Computed values

Task: estimate the r2SCAN on HSE06 geometries result for Ge on Al's site next to S on N's site in wurtzite AlN (space group P63mc) (charge -1, spin 1/2, about Cs symmetry, nucleus: Al with 4 N at 1.89 to 1.92 Å and 1 Ge at 2.58 Å, 2.58 Å from the atom with the most spin, mean of 2 alike).
Answer: ²⁷Al quadrupolar coupling constant 1.75 MHz and Voronoi spin population of the atom 0.062 electrons

Task: estimate the r2SCAN on HSE06 geometries result for a La–O defect pair (La_{Al}–O_{i}) in sapphire (aluminium oxide) (charge +1, spin 1/2, about C1 symmetry, nucleus: Al with 6 O at 1.77 to 1.96 Å, 1.78 Å from the atom with the most spin).
Answer: ²⁷Al quadrupolar coupling constant -9.82 MHz and Voronoi spin population of the atom -0.003 electrons